* GaS4V2 (Imm2): DFT-r2SCAN net spin moment 0.0 Bohr magnetons per atom
* Ag2F6NiPd (P-1): r²SCAN+U K/G 4.25, P-wave velocity V_P 3.51 km/s, speed of sound (transverse waves) 1.49 km/s, Debye velocity 1.68 km/s, Debye temperature 211 K, glass limit of κ_lat 0.64 W/m-K
* Ba3ScRhO6 (R-3c): r²SCAN shifted to the HSE06 gap refractive index extrapolated to infinite wavelength 2.12, electronic contribution to the dielectric constant 4.48, RI at 589 nm 2.17, long-wavelength birefringence 0.126, 589 nm birefringence 0.146, Abbe number 27
* CoHfV (Imma): DFT-r2SCAN average volume per atom 15 Å3/atom
* As2Pd (Pa-3): DFT-r2SCAN stiffness coefficient c11 254 GPa, stiffness coefficient c12 56.9 GPa, stiffness coefficient c44 49.3 GPa
* Cs3HoSe6Tm2 (C2/m): r²SCAN+rVV10 shifted to the HSE06 gap refractive index at 589 nm normal to the ab plane 2.36, refractive index along the b axis at 589 nm 2.45, refractive index n_a at 589 nm 2.45
* AsLaRh (I4_1md): DFT-r2SCAN electric field gradient (EFG) V_zz at lanthanum nuclei -2.67 ×10²¹ V/m², EFG asymmetry parameter η at the La site 0.94, La quadrupolar coupling magnitude 13.3 MHz, La NQR frequency ν_NQR (highest line) 2.57 MHz, electric field gradient (EFG) V_zz at rhodium nuclei 12.9 ×10²¹ V/m², EFG asymmetry parameter η at the Rh site 0.22
* Rb2Li2ZrS4 (C2/m): r²SCAN with spin–orbit coupling spin splitting ΔE_VB 0.00 meV, VB spin-splitting coefficient α 0.00 eV Å, magnitude of the conduction-band spin splitting 0.00 meV, conduction band spin splitting parameter α_c 0.00 eV Å
* Cs4La3PuTe8 (R-3m): r²SCAN+rVV10 modulus of the Pu atomic spin moment with SO coupling 4.80 Bohr magnetons, net spin moment μ_S from a spin-orbit calculation 4.86 μB per formula unit
* MgRuSi4 (I4/mcm): DFT-r2SCAN L* (CIELAB colour) 77, CIE a* 1, b* 1, C*_ab 1
* eldfellite (FeNaO8S2): r²SCAN+U electric field gradient (EFG) V_zz at sodium nuclei -0.95 ×10²¹ V/m², EFG asymmetry parameter η at the Na site 0.63, Na quadrupolar coupling magnitude 2.38 MHz, Na NQR frequency ν_NQR (highest line) 1.27 MHz, electric field gradient (EFG) V_zz at iron nuclei -2.41 ×10²¹ V/m², EFG asymmetry parameter η at the Fe site 0.83
* O6SnSr2Zr (P2_1/c), 119Sn nuclear gamma resonance (NGR) spectrum: DFT-r2SCAN chemical isomer shift of tin relative to SnO2 or CaSnO3 0.05 mm/s, Sn quadrupole splitting -0.07 mm/s, electric field gradient (EFG) V_zz at tin nuclei 0.77 ×10²¹ V/m², EFG asymmetry parameter η at the Sn site 0.39